Formula	Space group	Functional	Result
Ga2 Pt2 Sr1 Zr1	P-3m1	r2SCAN	states at the Fermi level 0.63 per eV per atom
ZnSO4·4H2O	P21/c	r2SCAN+rVV10	computed band gap 5.5 eV
Bi2 O24 P6 V3	P1	r2SCAN+U	mean Bader basin volume (Bi) 19.6 Å³; mean Bader basin volume (V) 6.9 Å³; mean Bader basin volume (P) 2.8 Å³; mean Bader basin volume (O) 15.2 Å³
Al2 Ni9 Zr1	P4/mmm	r2SCAN	quadrupole coupling size (Al) 0.258 MHz; highest NQR line (Al) 0.077 MHz
ScMgNi4	F-43m	r2SCAN	states at the Fermi level 0.65 per eV per atom
Se5 Y2 Zr1	Cmcm	r2SCAN+rVV10	field gradient Vzz (Y) 1.58 ×10²¹ V/m²; field gradient's asymmetry (Y) 0.58; field gradient Vzz (Zr) 7.38 ×10²¹ V/m²; field gradient's asymmetry (Zr) 0.23; quadrupole coupling size (Zr) 31.4 MHz; highest NQR line (Zr) 9.33 MHz
B2 Ba1 Co2	I4/mmm	r2SCAN	mean interband ε2 from 800 to 2500 nm 16
Hf1 Mn1 Zn11	C2/m	r2SCAN	plasma frequency 3.07 eV; rms Fermi velocity 4.73 ×10⁵ m/s; resistivity times mean free path 26.5 ×10⁻¹⁶ Ω m²; lowest plasma frequency 2.36 eV; highest plasma frequency 3.92 eV; resistivity times mean free path along best axis 17.4 ×10⁻¹⁶ Ω m²
S1 Sb2 Sc3	P-3m1	r2SCAN	mean interband ε2 from 800 to 2500 nm 16
Ge1 Na1 O5 Os1	C2/c	r2SCAN shifted to the HSE06 gap	refractive index at 589 nm (perpendicular to the bc plane) 2.24; refractive index at 589 nm (along b) 2.27; refractive index at 589 nm (along c) 3.83
Pt4 Tm3	R-3	r2SCAN	states at the Fermi level 0.32 per eV per atom
Li6 N4 Os1	P42/nmc	r2SCAN	energy of formation -0.5 eV per atom
Au4 In1 Zn1	P21/m	r2SCAN	interband ε2 (3 eV) 8.3; interband ε2 (5 eV) 4.4
Ca4 Pb3 Tl1	P4/mmm	r2SCAN	permittivity at 633 nm (ε1) -10; permittivity at 633 nm (ε2) 4.6
langasite-type Pb3Mn3(TeO6)(PO4)2	-	r2SCAN+U	electrons per atom (filled shells, O 2p) 5.1; band centre from the valence band top (filled shells, O 2p) -3.74 eV
Ca1 Pt3 Sn2	P6/mmm	r2SCAN	colour CIELAB (L*) 78; colour CIELAB (a*) 5; colour CIELAB (b*) 6; colour CIELAB (C*) 8
Au1 Ca1 Mg1	P4/nmm	r2SCAN	unscreened plasma energy of free electrons 5.42 eV; least unscreened plasma energy over polarisations 4.10 eV; lowest plasmon 4.18 eV; width of clear window above plasmon 0.00 eV; plasmonic quality −ε1/ε2 at 633 nm 0.81; sunlight absorbed by an opaque piece 28 %
Au1 Co1 Sc2	P4/mmm	r2SCAN	volume 18 Å³ per atom
Pd8Si2S	C2/m	r2SCAN	field gradient Vzz (Si) -0.81 ×10²¹ V/m²; field gradient's asymmetry (Si) 0.99; field gradient Vzz (S) 1.15 ×10²¹ V/m²; field gradient's asymmetry (S) 0.25; quadrupole coupling size (S) 1.93 MHz; highest NQR line (S) 0.975 MHz
Ba1 Cd2 Cs2 O4	C2/m	r2SCAN	electron mass (at 21° from [101]) 0.27 m_e; electron mass (at 2° from [10−1]) 0.59 m_e; electron mass (along b) 0.60 m_e
Al3 Rh4 Sc1	P4/mmm	r2SCAN	colour CIELAB (L*) 75; colour CIELAB (a*) -1; colour CIELAB (b*) 6; colour CIELAB (C*) 6
CoGa2	Fddd	r2SCAN	electrons per atom (filled shells, Co 3d) 8.0; band centre from the Fermi level (filled shells, Co 3d) -1.73 eV; electrons per atom (filled shells, Ga 4s) 1.1; band centre from the Fermi level (filled shells, Ga 4s) -6.56 eV; electrons per atom (filled shells, Ga 4p) 2.1; band centre from the Fermi level (filled shells, Ga 4p) -4.22 eV
Mn2RuIr	P4/mmm	r2SCAN	interband ε2 (3 eV) 27; interband ε2 (5 eV) 7.9
LiInGa2F8	P-3	r2SCAN	energy above hull 122 meV/atom; cohesive energy 4.06 eV/atom; density 3.89 g/cm³
Nb3 Ru2 Ta2	C2/m	r2SCAN	permittivity at 633 nm (ε1) -4.6; permittivity at 633 nm (ε2) 33
Ir1 Mg1 Pt1 Sc1	P4mm	r2SCAN	nearest neighbours (Mg–Ir) 2.73 Å; nearest neighbours (Mg–Pt) 2.74 Å; nearest neighbours (Sc–Ir) 2.74 Å
Gd2 Ge1 O5	Pnma	r2SCAN	bulk over shear modulus 2.06; longitudinal sound speed 5.80 km/s; transverse sound speed 3.15 km/s; mean sound speed 3.51 km/s; Debye temperature 438 K; minimum lattice thermal conductivity 1.2 W/(m K)
C13H10CrO5S	P-1	r2SCAN+rVV10	energy above hull 351 meV/atom; cohesive energy 5.09 eV/atom; density 1.67 g/cm³
Ge1 Sn1 Y2 Zn1	Pmmn	r2SCAN	plasma frequency 2.27 eV; rms Fermi velocity 4.51 ×10⁵ m/s; resistivity times mean free path 45.7 ×10⁻¹⁶ Ω m²; lowest plasma frequency 1.96 eV; highest plasma frequency 2.59 eV; resistivity times mean free path along best axis 38.1 ×10⁻¹⁶ Ω m²
C3H14F5N	P-1	r2SCAN+rVV10	energy of formation -0.9 eV per atom
Ag5 Mg4 Sn1	P4/mmm	r2SCAN	volume 19 Å³ per atom
Ca2 Ga1 Si3	Fmmm	r2SCAN	electrons per atom (filled shells, Ga 4s) 1.1; band centre from the Fermi level (filled shells, Ga 4s) -8.16 eV; electrons per atom (filled shells, Ga 4p) 2.8; band centre from the Fermi level (filled shells, Ga 4p) -3.73 eV; electrons per atom (filled shells, Si 3p) 3.3; band centre from the Fermi level (filled shells, Si 3p) -4.02 eV